Calculations on the (11-20) surface of GaAlSb2 (R3m) (6.5 Å film) with GGA-PBEsol (remark: doubtful) yield a work function of 4.75 eV.

With GGA-PBE, we obtain for Cd<sub>2</sub>Zn<sub>3</sub>S<sub>4</sub>Se(11-20) surface (R3m) (6.0 Å film) a mean distance to the nearest neighbour of 2.377 Å, a distance between the film's outermost nuclei of 4.550 Å and a shortest distance between two atoms of 2.264 Å.

With rSCAN, we obtain for a sheet of MoSe2 an ionization potential of 5.55 eV.

Calculations on neutral V<sub>N</sub> (next to 4 Hf and 2 Zr) in Hf<sub>3</sub>ZrC<sub>2</sub>N<sub>2</sub> (Pm) (32-atom cell, from the pure elements) with GGA-PBEsol yield a formation energy of 3.43 eV.

Calculations on a sheet of graphite (C) (P63/mmc) (2 layers) with rev-vdW-DF2 yield a mean distance to the nearest neighbour of 1.424 Å, a height between the outermost atoms of 3.328 Å and a mean spacing of the layers of 3.327 Å.

Calculations on a neutral Zr interstitial in Ba2ZrSnO6 (P4/mmm) (30-atom cell, from the pure elements) with SCAN (remark: doubtful: it includes the strain energy of another functional's geometry) yield a formation energy of 4.97 eV.

With r2SCAN meta-GGA, we obtain for B substituting for C in MoSiC2 (P-4m2) (25% B) a density of states within about 0.4 eV of the Fermi level of 0.550 states/eV per atom.

Calculations on a neutral Zr vacancy (site 2 of 2) in Zr2HfSiO8 (Cmm2) (24-atom cell, from the pure elements) with r2SCAN meta-GGA (remark: doubtful: it includes the strain energy of another functional's geometry) yield a formation energy of 15.71 eV.

With GGA-PBE, we obtain for a neutral Al-on-Co antisite in B2 CoAl (Pm-3m) (32-atom cell) a spin polarisation near the Fermi level of 6.07 % and a largest spin moment on one atom of 0.099 μB.

With PET-MAD-S 1.6 (machine-learned potential), we obtain for Zn<sub>4</sub>Te<sub>3</sub>Se (P-43m) a volume of 27.0 Å³/atom.

With vdW-DF-C09, we obtain for GeSi7 (R3) a density of states within about 0.4 eV of the Fermi level of 0.125 states/eV per atom.

Calculations on La<sub>Ca</sub> in CaPdF<sub>6</sub> (R-3) (1 in 4) with GGA-PBEsol yield a net spin moment of the cell of 0.999 μB and a largest spin moment on one atom of 0.205 μB.